Within DFT (r2SCAN), the (001) surface of TaGe2 [Pnma] is found to have a work function of 4.45 eV.

Within DFT (r2SCAN), cubic Al1 Mg1 Pt2 (1 1 0) [Fm-3m] is found to have a work function of 4.48 eV.